Computed values

r²SCAN+rVV10 predicts that amorphous In–Ge–Se (14 at.% In, 40 at.% Ge and 46 at.% Se) (remark: a learned potential made the glass; this method failed its lab check; its conductivities tend to be low) has a κ_AF(600 K) of 0.222 W/mK.
r²SCAN+rVV10 gives amorphous Si-Al-Zr-O-N (cation ratio Si:Al:Zr = 56:37:7, N/(N+O) = 0.06) (remark: a learned potential made the glass; this method failed its lab check; its conductivities tend to be low) a κ_AF(100 K) of 0.435 W/mK, a κ_AF(150 K) of 0.635 W/mK, a κ_AF(200 K) of 0.781 W/mK, a κ_AF(250 K) of 0.889 W/mK, a κ_AF(400 K) of 1.08 W/mK and a κ_AF(500 K) of 1.15 W/mK.
r²SCAN+rVV10 gives amorphous Hf80Y11Mg9 oxide (remark: a learned potential made the glass; this method failed its lab check; its conductivities tend to be low) a κ_AF(600 K) of 0.968 W/mK.
r²SCAN+rVV10 gives amorphous AlMgOx (Al:Mg = 51:49) (remark: a learned potential made the glass; this method failed its lab check; its conductivities tend to be low) a κ_AF(100 K) of 0.606 W/mK, a κ_AF(150 K) of 0.945 W/mK, a κ_AF(200 K) of 1.19 W/mK, a κ_AF(250 K) of 1.36 W/mK, a κ_AF(400 K) of 1.64 W/mK and a κ_AF(500 K) of 1.72 W/mK.
r²SCAN+rVV10 gives amorphous Al-Zr-O-N (cation ratio Al:Zr = 58:42, N/(N+O) = 0.47) (remark: a learned potential made the glass; this method failed its lab check; its conductivities tend to be low) a κ_AF(100 K) of 0.442 W/mK, a κ_AF(150 K) of 0.660 W/mK, a κ_AF(200 K) of 0.826 W/mK, a κ_AF(250 K) of 0.948 W/mK, a κ_AF(400 K) of 1.15 W/mK and a κ_AF(500 K) of 1.22 W/mK.
r²SCAN+rVV10 gives amorphous Ta75Al25 oxide (remark: a learned potential made the glass; this method failed its lab check; its conductivities tend to be low) a κ_AF(100 K) of 0.346 W/mK, a κ_AF(150 K) of 0.470 W/mK, a κ_AF(200 K) of 0.561 W/mK, a κ_AF(250 K) of 0.629 W/mK, a κ_AF(400 K) of 0.750 W/mK and a κ_AF(500 K) of 0.791 W/mK.
r²SCAN+rVV10 gives amorphous In39Ga35Zn26 oxide (remark: a learned potential made the glass; this method failed its lab check; its conductivities tend to be low) a κ_AF(600 K) of 0.883 W/mK.
r²SCAN+rVV10 gives amorphous Sn29Al25In24Ga22 oxide (remark: a learned potential made the glass; this method failed its lab check; its conductivities tend to be low) a κ_AF(600 K) of 0.979 W/mK.